Calculated properties

With r2SCAN with semicore states, we obtain for a Ga atom (bonded to 4 O at 1.80 to 1.88 Å) (the lower in coupling of 2 such) in amorphous In-Ga oxide (In:Ga = 1:5) (defect-free, quenched sample 3) (remark: such values missed their lab check; a learned potential made the glass) a NQCC C_Q for Ga-71 of -14.8 MHz. With DFT-r2SCAN, we obtain for a Ga atom (neighbours O at 1.83, 1.85 and 1.90 Å; H at 1.58 Å; nearest metal Ga at 3.01 Å; 1.58 Å from the defect) at an O vacancy holding two H (charge 0; as two H on metals; the missing O was bonded to 2 In and 2 Ga; nearest metals Ga at 2.0 Å, Ga at 2.0 Å, In at 2.6 Å, In at 2.6 Å and Ga at 3.5 Å) in a-InGaO (In:Ga = 2:1) (remark: such values missed their lab check; a learned potential made the glass) a NQCC C_Q for Ga-71 of 11.9 MHz and a quadrupole asymmetry parameter η of 0.77. Calculations on a Ga atom (bonded to 4 O; 3.65 Å from the defect) at interstitial H (charge -1; as H on metal; nearest metals Ga at 1.5 Å, Zn at 2.4 Å, Ga at 2.5 Å, Ga at 2.9 Å and Ga at 3.3 Å) in a-GaZnO (Ga:Zn = 2:1) with LAK on r2SCAN geometries (remark: such values missed their lab check; a learned potential made the glass; usually not the lowest form at this charge) yield a NQCC C_Q for Ga-71 of 13.8 MHz. With HSE06 on r2SCAN geometries, we obtain for a Ga atom (bonded to 4 O; 3.11 Å from the defect) at interstitial H (charge -1; as H on metal; nearest metals Ga at 1.6 Å, Ga at 1.6 Å, Ga at 2.5 Å, Ga at 3.1 Å and Ga at 3.3 Å) in amorphous 1:4:1 indium-gallium-zinc oxide (remark: such values missed their lab check; a learned potential made the glass; usually not the lowest form at this charge; includes a lasting rearrangement of the glass) a NQCC C_Q for Ga-71 of -26.2 MHz. Calculations on a Ga atom (neighbours O at 1.87, 1.91 and 1.92 Å; H at 1.55 Å; nearest metal In at 3.01 Å; 1.55 Å from the defect) at an O vacancy with one H 2.3 Å away (charge -1; as H on metal; the missing O was bonded to 1 In and 2 Ga; the metals nearest to the vacant site are Ga at 1.7 Å, In at 1.7 Å, Ga at 2.2 Å, Zn at 3.2 Å and In at 3.2 Å) in amorphous 2:1:1 indium-gallium-zinc oxide with LAK on r2SCAN geometries (remark: such values missed their lab check; a learned potential made the glass; it may ionize in a larger cell; metals trap two of the electrons, and in HSE06 such forms are almost never as stable as charge +1) yield a NQCC C_Q for Ga-71 of -27.7 MHz and a quadrupole asymmetry parameter η of 0.53. Calculations on a Ga atom (bonded to 4 O at 1.86 to 1.87 Å) in a-GaZnO (Ga:Zn = 1:2) (defect-free, quenched sample 3) with r2SCAN with semicore states (remark: such values missed their lab check; a learned potential made the glass; the sign means little, as η is near 1) yield a NQCC C_Q for Ga-71 of 11.3 MHz. Calculations on a Ga atom (bonded to 4 O; 3.41 Å from the defect) at interstitial H (charge -1; as a hydroxyl; nearest metals Ga at 2.4 Å, Ga at 2.5 Å, Ga at 2.8 Å, Ga at 3.0 Å and Ga at 3.0 Å) in amorphous Ga2O3 with HSE06 on r2SCAN geometries (remark: such values missed their lab check; a learned potential made the glass; metals trap two of the electrons; includes a lasting rearrangement of the glass) yield a NQCC C_Q for Ga-71 of 9.6 MHz. With HSE06 on r2SCAN geometries, we obtain for a Ga atom (bonded to 4 O; 3.24 Å from the defect) at an O vacancy with one H 3.9 Å away (charge -1; as H on metal; the missing O was bonded to 2 Ga and 1 Zn; the metals nearest to the vacant site are Zn at 1.2 Å, Ga at 1.8 Å, Ga at 2.2 Å, Zn at 3.1 Å and Zn at 3.6 Å) in amorphous 1:3:2 indium-gallium-zinc oxide (remark: such values missed their lab check; a learned potential made the glass; metals trap two of the electrons, and in HSE06 such forms are almost never as stable as charge +1; includes a lasting rearrangement of the glass) a NQCC C_Q for Ga-71 of -18.9 MHz. Calculations on a Ga atom (bonded to 5 O at 1.90 to 2.07 Å) in amorphous In-Ga oxide (In:Ga = 3:1) (defect-free, quenched sample 8) with LAK on r2SCAN geometries (remark: such values missed their lab check; a learned potential made the glass) yield a NQCC C_Q for Ga-71 of -12.8 MHz. With HSE06 on r2SCAN geometries, we obtain for a Ga atom (bonded to 4 O; 2.84 Å from the defect) at interstitial H (charge -1; as H on metal; nearest metals Ga at 1.5 Å, Ga at 1.9 Å, Ga at 2.8 Å, In at 3.0 Å and Ga at 3.1 Å) in a-InGaO (In:Ga = 1:2) (remark: such values missed their lab check; a learned potential made the glass; usually not the lowest form at this charge) a NQCC C_Q for Ga-71 of 16.6 MHz. With LAK on r2SCAN geometries, we obtain for a Ga atom (bonded to 5 O; 2.97 Å from the defect) at an O vacancy with one H 6.0 Å away (charge -1; as H on metal; the missing O was bonded to 1 In and 2 Ga; the metals nearest to the vacant site are In at 2.0 Å, Zn at 2.3 Å, Ga at 2.5 Å, Ga at 3.0 Å and In at 3.1 Å) in amorphous In-Ga-Zn oxide (In:Ga:Zn = 2:3:1) (remark: such values missed their lab check; a learned potential made the glass; it may ionize in a larger cell; metals trap two of the electrons, and in HSE06 such forms are almost never as stable as charge +1) a NQCC C_Q for Ga-71 of 11.2 MHz. With LAK on r2SCAN geometries, we obtain for a Ga atom (with a share of the trapped electrons; neighbours O at 1.85, 1.95 and 1.98 Å; nearest metal In at 2.66 Å; 2.41 Å from the defect) at interstitial H (charge -1; as a hydroxyl; nearest metals Zn at 2.4 Å, Ga at 2.4 Å, In at 2.6 Å, In at 2.8 Å and Zn at 3.0 Å) in amorphous 2:1:3 indium-gallium-zinc oxide (remark: such values missed their lab check; a learned potential made the glass; metals trap two of the electrons, and in HSE06 such forms are almost never as stable as charge +1) a NQCC C_Q for Ga-71 of 26.5 MHz and a quadrupole asymmetry parameter η of 0.77. Calculations on a Ga atom (bonded to 4 O; 2.46 Å from the defect) at interstitial H (charge -1; as a hydroxyl; nearest metals Ga at 2.5 Å, Ga at 2.8 Å, Ga at 2.8 Å, Ga at 2.8 Å and Zn at 3.2 Å) in amorphous Ga-Zn oxide (Ga:Zn = 5:1) with DFT-r2SCAN (remark: such values missed their lab check; a learned potential made the glass; metals trap two of the electrons) yield a NQCC C_Q for Ga-71 of -22.3 MHz and a quadrupole asymmetry parameter η of 0.72. With DFT-r2SCAN, we obtain for a Ga atom (bonded to 4 O; 3.11 Å from the defect) at an O vacancy with one H 2.5 Å away (charge -1; as H on metal; the missing O was bonded to 3 In; the metals nearest to the vacant site are In at 1.6 Å, In at 1.9 Å, In at 2.2 Å, Ga at 3.2 Å and In at 3.5 Å) in amorphous In-Ga oxide (In:Ga = 1:1) (remark: such values missed their lab check; a learned potential made the glass; metals trap two of the electrons, and in HSE06 such forms are almost never as stable as charge +1) a NQCC C_Q for Ga-71 of 14.8 MHz and a quadrupole asymmetry parameter η of 0.57. Calculations on a Ga atom (bonded to 4 O; 2.35 Å from the defect) at an O vacancy holding two H (charge 0; as two H on metals; the missing O was bonded to 4 In; nearest metals In at 2.1 Å, In at 2.2 Å, In at 2.3 Å, In at 2.4 Å and Ga at 3.2 Å) in amorphous 4:1:1 indium-gallium-zinc oxide with DFT-r2SCAN (remark: such values missed their lab check; a learned potential made the glass) yield a NQCC C_Q for Ga-71 of 14.5 MHz and a quadrupole asymmetry parameter η of 0.57. Calculations on a Ga atom (bonded to 6 O; 3.65 Å from the defect) at an O vacancy holding one H (charge +1; as H on metal; the missing O was bonded to 1 In, 2 Ga and 1 Zn; nearest metals Ga at 1.9 Å, In at 2.4 Å, Zn at 2.5 Å, Ga at 2.6 Å and Ga at 3.5 Å) in amorphous 3:2:1 indium-gallium-zinc oxide with DFT-r2SCAN (remark: such values missed their lab check; a learned potential made the glass) yield a NQCC C_Q for Ga-71 of 15.1 MHz and a quadrupole asymmetry parameter η of 0.73.